Gd2 Lu1 N1 O5 Ti1 (space group Cmc21); r2SCAN; modulus of rigidity 65 GPa; Young's modulus 170 GPa
Ge1 S1 Se1 (space group P42/nmc); r2SCAN+D4; mean atomic volume 25.0 Å^3/atom
Mg1 O8 Pt1 V2 (space group C2/m); r2SCAN+U; mean atomic volume 12.2 Å^3/atom
Ba3 Cu2 In1 O5 Sc1 Te2 (space group Cmce); HSE06; calculated Eg 1.60 eV
Al5 Mo7 N14 (space group Cmcm); PBEsol; bulk elastic modulus 285 GPa
Cu1 Ga1 Te4 Zn2 (space group I-42m), hydrogen in an interstitial position; the study of a defect in DD-RSH-CAM (with r2SCAN's lattice and size correction); donor ionisation energy EC − ED calculated with DD-RSH-CAM 1.22 eV; defect acceptor ionization energy EA − EV from DD-RSH-CAM 1.00 eV; DD-RSH-CAM energy separation between the deepest defect level and the nearer of the VBM and CBM 1.00 eV; H⁺ interstitial formation energy for EF at the top of the valence band (DD-RSH-CAM, chemical potential set by H2 gas) 1.17 eV
Pd3 Pt4 Ta1 (space group I4/mmm); r2SCAN; formation energy from the elements -0.44 eV/atom
mercury(II) molybdate (HgMoO4) (space group C2/c), (010) face; r2SCAN; specific surface energy 0.36 J/m2
B1 Be2 Li1 O4 (space group I-42m); r2SCAN; modulus of rigidity 138 GPa; Young's modulus 339 GPa
Fe8TiO14 (space group R3); r2SCAN+U; bulk elastic modulus 200 GPa
Pt1 Rb2 S1 (space group Cmcm); HSE06; calculated Eg 1.80 eV
AgMn4Se8 (space group F-43m); r2SCAN; largest atomic magnetic moment 3.55 Bohr magnetons; μ_0M_s 0.52 T; absolute spin polarisation at the Fermi level 100 %; E(lowest non-FM order) − E(FM) 38 meV per magnetic atom
ScTi6TaN8 (space group Fm-3m); revTPSS; mean atomic volume 9.8 Å^3/atom
lithium aluminum disulfide (LiAlS2) (space group P-4m2); r2SCAN+rVV10; bulk elastic modulus 55 GPa
K1 Sc1 Te2 (space group R-3m); r2SCAN+rVV10; mean atomic volume 32.0 Å^3/atom
PbSnSeS (space group Cm); vdW-DF3-opt2; calculated Eg 0.80 eV